DFT results

[r2SCAN+SOC] trigonal LaZrAg2Sb2 (P-3m1): density of states within about 0.2 eV of the Fermi level = 0.490 states/eV per atom
[DFT (LDA)] orthorhombic Y2Se2Te (Immm): volume = 29.6 Å³ per atom
[PET-OMat-S (machine-learned potential)] orthorhombic Ga3AlSb2As2 (Fmm2): shear modulus (Hill average) = 33.45 GPa, Young's modulus (Hill average) = 82.72 GPa, Poisson's ratio (Hill average) = 0.236, Vickers hardness (empirical estimate) = 5.051 GPa, longitudinal speed of sound in a polycrystal = 4.463 km/s, transverse speed of sound in a polycrystal = 2.622 km/s
[DFT (LDA)] trigonal CaLa2Te3 (P-3m1): density of states within about 0.2 eV of the Fermi level = 0.511 states/eV per atom
[DFT-PBEsol] half-Heusler ScAuSn, -1% [001] uniaxial strain: energy relative to the unstrained cell = 0.740 meV/atom, uniaxial stress, positive in tension = -1.014 GPa
[rSCAN] monoclinic Pb2SnMgSe4 (Pm): calculated band gap = 1.22 eV
[DD-RSH-CAM] monoclinic CaIn2Cl4 (C2/m): calculated band gap = 4.70 eV
[EAM (force field)] tetragonal Ti2Ag (I4/mmm), +2% [100] uniaxial strain (remark: without LO-TO splitting): highest zone-center phonon frequency = 242 cm⁻¹
[DFT-r2SCAN] trigonal TiSi5C6 (P3m1): mean electron effective mass = 0.54 electron masses
[PET-OMat-S (machine-learned potential)] tetragonal GaAl6As7 (I-4m2): shear modulus (Hill average) = 39.92 GPa, Young's modulus (Hill average) = 99.61 GPa, elastic constant C11 = 126.4 GPa, elastic constant C12 = 23.79 GPa, elastic constant C13 = 47.31 GPa, elastic constant C33 = 102.3 GPa
[r2SCAN+SOC] rhombohedral Zr3Nb3N4 (R32): formation energy = -1.38 eV per atom
[DFT-r2SCAN] SrCaNCl (R-3m): mean electron effective mass = 0.57 electron masses
[SevenNet-0 (machine-learned potential)] rhombohedral MgSnS2 (R-3m), at 2 GPa: lowest optical phonon at the zone centre (negative if imaginary) = 30.07 cm⁻¹
[DFT-HSE06] Sr2ScNbO6 (C2/m), +2.4% shear strain between [001] and [010]: calculated band gap = 4.54 eV
[DFT-r2SCAN] Pb2SeS (C2/m): lattice constant a = 14.25 Å, lattice constant b = 4.296 Å, lattice constant c = 7.438 Å, density = 7.781 g/cm³, mean distance to the nearest neighbour = 3.017 Å, β of the conventional cell = 99.98 °
[DFT-PBEsol] rhombohedral Pb3Si5 (R3m): elastic constant C33 = 107.0 GPa, elastic constant C44 = 27.84 GPa, Poisson's ratio (Hill average) = 0.266, longitudinal speed of sound in a polycrystal = 4.013 km/s, transverse speed of sound in a polycrystal = 2.267 km/s, elastic Debye temperature = 250.6 K